Computed values

DFT-r2SCAN run on indium gallium oxide (amorphous, 1 In per 1 Ga), O atom (bonded to 1 In and 2 Ga; to 2 In and 2 Ga without the defect; 3.88 Å from the defect) at interstitial H (charge -1; as a hydroxyl; nearest metals In at 2.4 Å, In at 2.5 Å, Ga at 2.8 Å, In at 2.9 Å and In at 3.0 Å) (remark: such values missed their lab check; a learned potential made the glass; it may ionize in a larger cell; metals trap two of the electrons, and in HSE06 such forms are almost never as stable as charge +1; includes a lasting rearrangement of the glass) finished: C_Q (e²qQ/h) of ¹⁷O = 4.30 MHz, ηQ = 0.32
rev-vdW-DF2 run on NH2(ad) on a Ru(0001) slab preloaded with 1.9 acac ligands per nm², 1.59 nm² cell, acac: acetylacetonate (remark: this method missed its lab check on clean surfaces; the clean surface's cell may differ in width) finished: E_ads − E_ads(clean surface), positive if weaker = 0.02 eV
RPBE//rev-vdW-DF2 run on reaction MoCp(CO)2(NO)* → Mo(cyclo[CCHCHCHCH])(CO)2(NO)* + H* on Mo(111) (remark: the barrier may be too low, as DFT didn't follow the whole path; it probably has a faster way to split) finished: transition-state energy relative to the adsorbed reactant = 0.99 eV, apparent activation energy relative to the gas-phase reactant = -1.67 eV
HSE06 on r2SCAN+rVV10 geometries run on Si-substituted Pca2₁ ZrO2, 6.25% of cation sites, in-plane lattice fixed to the polar phase's (001) plane at +1% biaxial strain, most stable orientation of this phase, one Zr30Si2O64 special quasirandom structure (remark: not checked against measurements; the best-oriented polar phase is strongly distorted) finished: calculated band gap (counting any defect levels) = 5.44 eV
B3LYP-D4/C-PCM with no outer waters run on aqueous-phase C2F3O2⁻, singlet; ligand, in any protonation state: trifluoroacetate finished: highest normal-mode frequency (harmonic) = 1683 cm⁻¹
DD-PBE0 run on O-site F dopant in a-InGaZnO4, O site with initial bond lengths O–In = 2.06, 2.21, 2.24 Å and O–Zn = 2.16 Å (remark: a learned potential made the glass; not checked against measurements; one site in one model) finished: energy of the oxygen vacancy filling reaction with half a molecule of F2 (defect charge 0 unfilled and +1 filled, Fermi level at the conduction band minimum, negative if favoured) = -3.72 eV, energy of the oxygen vacancy filling reaction with half a molecule of F2 (defect charge +2 unfilled and +1 filled, Fermi level at the conduction band minimum, negative if favoured) = -5.56 eV
DD-PBE0 on HSE06 geometries run on beta-Si3N4, carbon substituting for nitrogen, charge state 0, total spin 1/2, N site with CN = 3 (avg. N–Si 1.73 Å), point group ≈ C3h finished: net unpaired spin on all carbon atoms combined = 0.73 electrons, net unpaired spin on all nitrogen atoms combined = 0.21 electrons, net unpaired spin on all silicon atoms combined = 0.06 electrons
transition-state theory on optB88-vdW//r2SCAN+rVV10 run on dried amorphous SiO2 surface exposing strained Si sites (free OH density 1.4 nm⁻²), reaction O-H* + AsH3 → O-AsH2* + H2, 1.45 nm² periodic slab, gas held at 10 Pa (remark: r2SCAN+rVV10 missed its lab check on sticking probabilities; one patch of a glass that a learned potential made; the slab has a lower form; with estimated vibrations) finished: log10 of the net rate per site in s⁻¹ at 150 °C, for this reaction in the absence of competing ones = -21.2, log10 of the net rate per site in s⁻¹ at 250 °C, for this reaction in the absence of competing ones = -16.9, log10 of the net rate per site in s⁻¹ at 350 °C, for this reaction in the absence of competing ones = -14.0, log10 of the net rate per site in s⁻¹ at 450 °C, for this reaction in the absence of competing ones = -11.8